Calculations on bis(N,N'-diisopropylacetamidinato)cobalt adsorbed on methyl-functionalized amorphous SiO2 (model of SiOCH) with 2.8 Si-CH3/nm² and 1.4 OH/nm² (1.45 nm² cell) with transition-state theory on optB88-vdW//r2SCAN+rVV10 (remark: not checked against measurements; one patch of a glass that a learned potential made; the slab may have a lower form) yield an activation energy of non-dissociative desorption at 250 °C (Arrhenius) of 1.35 eV, a log10(k_des/s⁻¹) for molecular desorption at 150 °C of 4.1, a log10(k_des/s⁻¹) for molecular desorption at 250 °C of 7.2, a log10(k_des/s⁻¹) for molecular desorption at 350 °C of 9.2 and a log10(k_des/s⁻¹) for molecular desorption at 450 °C of 10.7. With transition-state theory on optB88-vdW//r2SCAN+rVV10, we obtain for H2O adsorbed on a full inhibitor layer of N,N-dimethylaniline (bound by PhNMe2 → C8H10N* + ½ H2; 1.9 per nm²) on bare Ru(0001) slab (1.57 nm² cell) (remark: r2SCAN+rVV10 missed its lab check on layers' densities and losses) an activation energy of non-dissociative desorption at 250 °C (Arrhenius) of 0.33 eV, a log10(k_des/s⁻¹) for molecular desorption at 150 °C of 10.6, a log10(k_des/s⁻¹) for molecular desorption at 250 °C of 11.4, a log10(k_des/s⁻¹) for molecular desorption at 350 °C of 11.9 and a log10(k_des/s⁻¹) for molecular desorption at 450 °C of 12.2. With transition-state theory on r2SCAN+rVV10, we obtain for Hf(NO3)4 adsorbed on a full inhibitor layer of butanethiol (bound by BuSH → C4H9S* + ½ H2; 6.1 per nm²) on bare W(110) (1.48 nm² cell) (remark: not checked against measurements; the adsorbed precursor is ionized, so this holds only at about one per cell; with estimated vibrations) an activation energy of non-dissociative desorption at 250 °C (Arrhenius) of 0.74 eV, a log10(A_des / s⁻¹) for molecular desorption at 250 °C of 17.7, a log10(k_des/s⁻¹) for molecular desorption at 150 °C of 8.8, a log10(k_des/s⁻¹) for molecular desorption at 250 °C of 10.5 and a log10(k_des/s⁻¹) for molecular desorption at 350 °C of 11.7. With transition-state theory on optB88-vdW//r2SCAN+rVV10, we obtain for MoCl5 adsorbed on a full inhibitor layer of 1,3-diisopropylimidazol-2-ylidene (bound by IiPr → C9H15N2* + ½ H2; 1.7 per nm²) on TiN(100) (clean surface) (1.78 nm² cell) (remark: not checked against measurements; its electronic state is in doubt; with estimated vibrations) an activation energy of non-dissociative desorption at 400 °C (Arrhenius) of 3.61 eV, a log10(k_des/s⁻¹) for molecular desorption at 250 °C of -16.1, a log10(k_des/s⁻¹) for molecular desorption at 400 °C of -8.3 and a log10(k_des/s⁻¹) for molecular desorption at 550 °C of -3.4. With transition-state theory on ωB97M-V//r2SCAN+rVV10, we obtain for (cyclopentadienyl)trimethoxohafnium adsorbed on a full inhibitor layer of (dimethylamino)trimethylsilane (bound by SiMe3(NMe2) + H* → SiC3H9* + C2H7N; 2.5 per nm²) on a-HfO2 (6.7 OH/nm²) (1.19 nm² cell) (remark: not checked against measurements; one patch of a glass that a learned potential made; with estimated vibrations) an activation energy of non-dissociative desorption at 250 °C (Arrhenius) of 0.91 eV, a log10(k_des/s⁻¹) for molecular desorption at 150 °C of 7.5, a log10(k_des/s⁻¹) for molecular desorption at 250 °C of 9.6 and a log10(k_des/s⁻¹) for molecular desorption at 350 °C of 11.0.